Calculated properties

Task: estimate the vdW-DF-C09 result for titania-II (uniaxial strain ε = +0.5% along [001]).
Answer: elastic strain energy 0.219 meV/atom and uniaxial stress (tension positive) 1.338 GPa

Q: What does r²SCAN give for tellurium-I (uniaxial strain ε = -2.25% along [11-20])?
A: The elastic strain energy is 0.825 meV/atom and the uniaxial stress (tension positive) is -0.326 GPa.

Q: What does GFN1-xTB (tight binding) give for B4As3Sb (Cm) (-1% equibiaxial strain in (001))?
A: The elastic strain energy is 2.881 meV/atom and the average of the two in-plane principal stresses (tension taken as positive) is -3.408 GPa.

Task: estimate the EAM (force field) result for W2Mo (Fmmm) (uniaxial strain ε = -3% along [100]).
Answer: elastic strain energy 17.77 meV/atom and uniaxial stress (tension positive) -11.77 GPa

Task: estimate the SevenNet-0 (machine-learned potential) result for WReO6 (P4/mmm) (+1.5% (001) biaxial strain, out-of-plane dimension fixed).
Answer: elastic strain energy 12.29 meV/atom and average of the two in-plane principal stresses (tension taken as positive) 9.065 GPa

Q: What does LDA give for Au5Sn (R32) (+0.8% biaxial strain in the (10-10) plane) (remark: doubtful)?
A: The elastic strain energy is 1.260 meV/atom.

Task: estimate the PBE result for InGa3Al2N6 (P-4m2) (-1.5% equibiaxial strain in (110)).
Answer: elastic strain energy 4.139 meV/atom and average of the two in-plane principal stresses (tension taken as positive) -3.768 GPa

Task: estimate the PBE result for Ge4Si (C2/m) (+1.6% (100) biaxial strain, out-of-plane dimension fixed).
Answer: elastic strain energy 6.106 meV/atom and average of the two in-plane principal stresses (tension taken as positive) 2.456 GPa

Q: What does PET-OMat-S (machine-learned potential) give for MgZn2O3 (P3m1) (+1.5% equibiaxial strain in (0001))?
A: The elastic strain energy is 3.484 meV/atom and the average of the two in-plane principal stresses (tension taken as positive) is 2.932 GPa.

Q: What does MACE-MPA-0 (machine-learned potential) give for Ti3MoCN3 (Amm2) (-2% equibiaxial strain in (001))?
A: The elastic strain energy is 16.46 meV/atom and the average of the two in-plane principal stresses (tension taken as positive) is -14.47 GPa.

Task: estimate the PET-MAD-S 1.6 (machine-learned potential) result for TiWN (P31m) (-2.4% equibiaxial strain in (0001)).
Answer: elastic strain energy 15.50 meV/atom and average of the two in-plane principal stresses (tension taken as positive) -8.757 GPa

Task: estimate the PBE result for RuCo2NiSi8 (C2/m) (-0.5% equibiaxial strain in (010)).
Answer: elastic strain energy 0.513 meV/atom and average of the two in-plane principal stresses (tension taken as positive) -1.245 GPa

Task: estimate the PBEsol result for HfZrSe4 (I-4m2) (uniaxial [001] strain of +3%, laterally clamped).
Answer: elastic strain energy 2.591 meV/atom and uniaxial stress (tension positive) 1.101 GPa

Q: What does r²SCAN give for zinc-blende SiGe (F-43m) (-1% biaxial strain in the (001) plane)?
A: The elastic strain energy is 2.239 meV/atom and the average of the two in-plane principal stresses (tension taken as positive) is -1.707 GPa.

Task: estimate the MACE-MPA-0 (machine-learned potential) result for rutile hafnium dioxide (+2.4% equibiaxial strain in (001)).
Answer: elastic strain energy 15.24 meV/atom and average of the two in-plane principal stresses (tension taken as positive) 7.752 GPa

Q: What does GFN1-xTB (tight binding) give for Ga3Al3As5Sb (P3m1) (+3% biaxial strain in the (10-10) plane, other dimensions held)?
A: The elastic strain energy is 17.28 meV/atom and the average of the two in-plane principal stresses (tension taken as positive) is 3.660 GPa.